Calculated properties

When YTi₂InC (P4/mmm) is calculated with PET-OMat-S (machine-learned potential), the shear modulus (Hill average) is 78.85 GPa, the Young's modulus (Hill average) is 191.7 GPa, the elastic constant C11 is 247.1 GPa, the elastic constant C12 is 76.88 GPa, the elastic constant C13 is 35.45 GPa and the elastic constant C33 is 227.2 GPa. We ran PET-MAD-S 1.6 (machine-learned potential) on CsZnSb (P6̄m2) and found that its shear modulus (Hill average) is 18.63 GPa, its Young's modulus (Hill average) is 44.88 GPa, its elastic constant C11 is 69.08 GPa, its elastic constant C12 is 17.41 GPa, its elastic constant C13 is 6.68 GPa and its elastic constant C33 is 39.65 GPa. We ran SevenNet-l3i5 (machine-learned potential) on HfIrRhNi (Pmmm) and found that its shear modulus (Hill average) is 70.21 GPa, its Young's modulus (Hill average) is 189.2 GPa, its Poisson's ratio (Hill average) is 0.348, its longitudinal speed of sound in a polycrystal is 4.509 km/s, its transverse speed of sound in a polycrystal is 2.179 km/s and its elastic Debye temperature is 296.0 K. When TiPtSi (F-43m) is calculated with DFT (r2SCAN), the shear modulus (Hill average) is 77.33 GPa, the Young's modulus (Hill average) is 203.0 GPa, the energy relative to the Pnma structure is 11.69 meV/atom, the Poisson's ratio (Hill average) is 0.312 and the longitudinal speed of sound in a polycrystal is 5.644 km/s. We ran PET-OMAD-S (machine-learned potential) on MgScZnSn (F4̄3m) and found that its shear modulus (Hill average) is 10.11 GPa, its Young's modulus (Hill average) is 28.72 GPa, its elastic constant C11 is 61.47 GPa, its elastic constant C12 is 58.99 GPa, its elastic constant C44 is 28.04 GPa and its Poisson's ratio (Hill average) is 0.420. We ran PET-OMat-S (machine-learned potential) on Ga₂B₆N₅P₃ (P3m1) and found that its shear modulus (Hill average) is 104.3 GPa, its Young's modulus (Hill average) is 265.4 GPa, its elastic constant C11 is 318.5 GPa, its elastic constant C12 is 138.3 GPa, its elastic constant C13 is 77.78 GPa and its elastic constant C33 is 545.2 GPa. When Fe₉Sn₂Si (Immm) is calculated with MACE-MPA-0 (machine-learned potential), the shear modulus (Hill average) is 58.28 GPa, the Young's modulus (Hill average) is 156.9 GPa, the highest zone-centre vibration of the computed cell is 344.6 cm⁻¹, the energy of mixing from Fe3Sn and Fe3Si in the Fm-3m structure is 1.857 meV/atom, the Poisson's ratio (Hill average) is 0.346 and the longitudinal speed of sound in a polycrystal is 5.478 km/s. We ran rVV10 on Mg₂Al₂Se₃Te₂ (P3̄m1) and found that its shear modulus (Hill average) is 18.20 GPa, its Young's modulus (Hill average) is 46.36 GPa, its elastic constant C11 is 76.20 GPa, its elastic constant C12 is 27.48 GPa and its elastic constant C13 is 13.77 GPa. When Mo₄W₃Al (Pmmm) is calculated with EAM (force field), the shear modulus (Hill average) is 107.5 GPa, the Young's modulus (Hill average) is 280.1 GPa, the Poisson's ratio (Hill average) is 0.302, the longitudinal speed of sound in a polycrystal is 5.523 km/s, the transverse speed of sound in a polycrystal is 2.939 km/s and the elastic Debye temperature is 387.6 K. We ran PET-OMat-S (machine-learned potential) on ZrNi₂Hg₃ (P6/mmm) and found that its shear modulus (Hill average) is 29.58 GPa, its Young's modulus (Hill average) is 81.52 GPa, its elastic constant C11 is 142.3 GPa, its elastic constant C12 is 111.3 GPa, its elastic constant C13 is 81.19 GPa and its elastic constant C33 is 168.6 GPa. When Sc₃RuCu₂ (P4/mmm) is calculated with PET-OMat-S (machine-learned potential), the shear modulus (Hill average) is 44.65 GPa, the Young's modulus (Hill average) is 116.6 GPa, the elastic constant C11 is 166.0 GPa, the elastic constant C12 is 71.98 GPa, the elastic constant C13 is 72.14 GPa and the elastic constant C33 is 137.8 GPa. We ran DFT (r2SCAN) on SiSSe (I2₁2₁2₁) and found that its shear modulus (Hill average) is 19.71 GPa, its Young's modulus (Hill average) is 47.68 GPa, its Poisson's ratio (Hill average) is 0.209, its longitudinal speed of sound in a polycrystal is 4.121 km/s and its transverse speed of sound in a polycrystal is 2.498 km/s. When Ti3Fe3Ir3InGa2 (Imm2) is calculated with MACE-MPA-0 (machine-learned potential), the shear modulus (Hill average) is 71.83 GPa, the Young's modulus (Hill average) is 189.7 GPa, the highest zone-centre vibration of the computed cell is 238.1 cm⁻¹, the energy of mixing from TiFeIrGa and TiFeIrIn in the F-43m structure is 10.47 meV/atom, the Poisson's ratio (Hill average) is 0.320 and the longitudinal speed of sound in a polycrystal is 4.940 km/s. We ran PET-MAD-S 1.6 (machine-learned potential) on Hg2SnGeP4 (I-4) and found that its shear modulus (Hill average) is 31.42 GPa, its Young's modulus (Hill average) is 81.52 GPa, its elastic constant C11 is 94.51 GPa, its elastic constant C12 is 54.41 GPa, its elastic constant C13 is 53.85 GPa and its elastic constant C33 is 90.36 GPa. When MgZr3P (Pm-3m) is calculated with MACE-MPA-0 (machine-learned potential), the shear modulus (Hill average) is 35.39 GPa, the Young's modulus (Hill average) is 93.47 GPa, the elastic constant C11 is 206.9 GPa, the elastic constant C12 is 26.79 GPa, the elastic constant C44 is 16.68 GPa and the Poisson's ratio (Hill average) is 0.321. We ran DFT-PBEsol on Ba₂CaO₃ (Immm) and found that its shear modulus (Hill average) is 42.70 GPa, its Young's modulus (Hill average) is 109.2 GPa, its Poisson's ratio (Hill average) is 0.278, its longitudinal speed of sound in a polycrystal is 5.021 km/s and its transverse speed of sound in a polycrystal is 2.784 km/s. We ran hybrid DFT (HSE06) on Be₄SO₃ (P4̄3m) and found that its shear modulus (Hill average) is 122.1 GPa, its Young's modulus (Hill average) is 296.9 GPa, its highest zone-centre vibration of the computed cell is 970.5 cm⁻¹, its energy of mixing from BeS and BeO in the F-43m structure is 296.0 meV/atom, its Poisson's ratio (Hill average) is 0.216 and its longitudinal speed of sound in a polycrystal is 10.91 km/s. When SrAgI₅Br (P1) is calculated with PET-OMAD-S (machine-learned potential), the shear modulus (Hill average) is 4.23 GPa, the Young's modulus (Hill average) is 11.00 GPa, the highest zone-centre vibration of the computed cell is 162.2 cm⁻¹, the energy of mixing from SrAgBr6 and SrAgI6 in the P-1 structure is 12.62 meV/atom, the Poisson's ratio (Hill average) is 0.301 and the longitudinal speed of sound in a polycrystal is 1.779 km/s. We ran PET-OMat-S (machine-learned potential) on Mg₃TeS₂ (Cmc2₁) and found that its shear modulus (Hill average) is 16.43 GPa, its Young's modulus (Hill average) is 44.12 GPa, its highest zone-centre vibration of the computed cell is 327.8 cm⁻¹, its energy of mixing from MgTe and MgS in the P63mc structure is 17.72 meV/atom, its Poisson's ratio (Hill average) is 0.343 and its longitudinal speed of sound in a polycrystal is 4.965 km/s. When AgInGeTe₂S₂ (C2) is calculated with PET-OMat-S (machine-learned potential), the shear modulus (Hill average) is 13.20 GPa, the Young's modulus (Hill average) is 33.47 GPa, the highest zone-centre vibration of the computed cell is 339.5 cm⁻¹, the energy of mixing from AgInGeS4 and AgInGeTe4 in the I-4 structure is 12.33 meV/atom, the Poisson's ratio (Hill average) is 0.268 and the longitudinal speed of sound in a polycrystal is 2.934 km/s. We ran SevenNet-0 (machine-learned potential) on SrCd₂F₆ (P3̄1m) and found that its shear modulus (Hill average) is 19.01 GPa, its Young's modulus (Hill average) is 51.51 GPa, its elastic constant C11 is 92.54 GPa, its elastic constant C12 is 57.37 GPa, its elastic constant C13 is 50.04 GPa and its elastic constant C33 is 57.99 GPa. We ran SevenNet-0 (machine-learned potential) on ZrCuSn (P6̄m2) and found that its shear modulus (Hill average) is 25.25 GPa, its Young's modulus (Hill average) is 70.52 GPa, its elastic constant C11 is 155.7 GPa, its elastic constant C12 is 117.0 GPa, its elastic constant C13 is 96.89 GPa and its elastic constant C33 is 116.8 GPa. We ran PET-OMAD-S (machine-learned potential) on Co₂SnSi₂ (P3̄m1) and found that its shear modulus (Hill average) is 52.67 GPa, its Young's modulus (Hill average) is 142.0 GPa, its elastic constant C11 is 198.7 GPa, its elastic constant C12 is 119.2 GPa, its elastic constant C13 is 111.4 GPa and its elastic constant C33 is 352.8 GPa. When SnHg6S3Te4 (Cm) is calculated with PET-MAD-S 1.6 (machine-learned potential), the shear modulus (Hill average) is 8.87 GPa, the Young's modulus (Hill average) is 22.82 GPa, the Poisson's ratio (Hill average) is 0.286, the longitudinal speed of sound in a polycrystal is 2.002 km/s, the transverse speed of sound in a polycrystal is 1.095 km/s and the elastic Debye temperature is 115.8 K. When Ag₂HgSiSe₃Te (Cm) is calculated with PET-OMat-S (machine-learned potential), the shear modulus (Hill average) is 14.45 GPa, the Young's modulus (Hill average) is 38.85 GPa, the Poisson's ratio (Hill average) is 0.345, the longitudinal speed of sound in a polycrystal is 3.193 km/s, the transverse speed of sound in a polycrystal is 1.554 km/s and the elastic Debye temperature is 171.1 K. When MgSnP₂O₈ (C2/m) is calculated with SevenNet-0 (machine-learned potential), the shear modulus (Hill average) is 51.82 GPa, the Young's modulus (Hill average) is 125.4 GPa, the Poisson's ratio (Hill average) is 0.210, the longitudinal speed of sound in a polycrystal is 6.048 km/s, the transverse speed of sound in a polycrystal is 3.664 km/s and the elastic Debye temperature is 527.5 K. We ran MACE-MPA-0 (machine-learned potential) on Cd₃PbS₄ (Pm3̄m) and found that its shear modulus (Hill average) is 29.02 GPa, its Young's modulus (Hill average) is 75.30 GPa, its highest zone-centre vibration of the computed cell is 211.7 cm⁻¹, its Poisson's ratio (Hill average) is 0.297, its longitudinal speed of sound in a polycrystal is 4.011 km/s and its transverse speed of sound in a polycrystal is 2.154 km/s. When KSrTi₂O₆ (P4/mmm) is calculated with SevenNet-0 (machine-learned potential), the shear modulus (Hill average) is 77.18 GPa, the Young's modulus (Hill average) is 199.6 GPa, the elastic constant C11 is 261.3 GPa, the elastic constant C12 is 117.2 GPa, the elastic constant C13 is 101.1 GPa and the elastic constant C33 is 283.0 GPa. We ran SevenNet-l3i5 (machine-learned potential) on ScInSe₂ (R3m) and found that its shear modulus (Hill average) is 12.02 GPa, its Young's modulus (Hill average) is 32.01 GPa, its elastic constant C11 is 55.85 GPa, its elastic constant C12 is 20.86 GPa, its elastic constant C13 is 20.81 GPa and its elastic constant C33 is 48.95 GPa. When NbMoN (Pmn2₁) is calculated with PET-OMAD-S (machine-learned potential), the shear modulus (Hill average) is 111.0 GPa, the Young's modulus (Hill average) is 291.6 GPa, the Poisson's ratio (Hill average) is 0.313, the longitudinal speed of sound in a polycrystal is 6.730 km/s, the transverse speed of sound in a polycrystal is 3.511 km/s and the elastic Debye temperature is 504.4 K. We ran MACE-MPA-0 (machine-learned potential) on Ti₆Ga₂O (P3̄m1) (remark: doubtful: the cell is unstable against strain in DFT) and found that its shear modulus (Hill average) is 66.42 GPa, its Young's modulus (Hill average) is 173.1 GPa, its elastic constant C11 is 223.8 GPa, its elastic constant C12 is 115.3 GPa, its elastic constant C13 is 94.27 GPa and its elastic constant C33 is 263.4 GPa. We ran PET-OMat-S (machine-learned potential) on InAl₂ (I4/mmm) and found that its shear modulus (Hill average) is 10.39 GPa, its Young's modulus (Hill average) is 29.18 GPa, its elastic constant C11 is 77.77 GPa, its elastic constant C12 is 47.70 GPa, its elastic constant C13 is 34.45 GPa and its elastic constant C33 is 73.05 GPa.